DFT results

| formula | system | method | shortest distance from the molecule's Mo to the surface's O [Å] | shortest distance from the molecule's O to the surface's Co [Å] | elevation of the precursor's Mo above the highest non-hydrogen atom of the undisturbed layer [Å] | net Bader charge of the adsorbed molecule [e] |
|---|---|---|---|---|---|---|
| w-CoO(0001) with a bridging OH density of 5.7 × 10¹⁴ cm⁻² (Co native oxide model) | MoO2Cl2 adsorbed on a full inhibitor layer of butylphosphonic acid (bound by BuPO3H2 → PC4H10O3* + H*; 2.8 per nm²), less one molecule per cell,, 1.40 nm² periodic slab model | r²SCAN+rVV10 | 2.10 | 1.87 | -3.7 | -0.32 |